DFT results

Crystal  Space group  Case  Theory  Remark  Result
MoTaS₃Se  P-3m1, #164  neutral V_S defect (site 1 of 3), periodic cell with 36 atoms  rMS-RPBEl  -  average DOS within approximately ±0.4 eV of the Fermi level 0.410 states/eV per atom
AlPtMo₃Ti₃  R3, #146  Cd_Al defect, 1 of 4 replaced  HISS  -  average DOS within approximately ±0.4 eV of the Fermi level 0.551 states/eV per atom
Al₃Nb₅  I4/mcm, #140  -  PBEsol  -  average DOS within approximately ±0.4 eV of the Fermi level 0.760 states/eV per atom
BaLaTi2O5  P4/mmm  K substituting for Ba, 1 in 4  PBEsol  -  average DOS within approximately ±0.4 eV of the Fermi level 0.361 states/eV per atom
Bi₅Fe₂O₁₂  P-1, #2  -  r2SCAN  not the ground state  average DOS within approximately ±0.4 eV of the Fermi level 0.226 states/eV per atom; spin polarization near the Fermi level -21.77 %; largest atomic spin magnetic moment 2.010 μB
ordered BaIn₃.₅Al₀.₅  P-4m2, #115  -  optB88-vdW  -  average DOS within approximately ±0.4 eV of the Fermi level 0.316 states/eV per atom
AuBa₂  I4₁/amd, #141  -  PBEsol  -  average DOS within approximately ±0.4 eV of the Fermi level 0.870 states/eV per atom
Co₇CrTa₄  P2/m, #10  widely separated impurity pair  LDA  -  average DOS within approximately ±0.4 eV of the Fermi level 1.341 states/eV per atom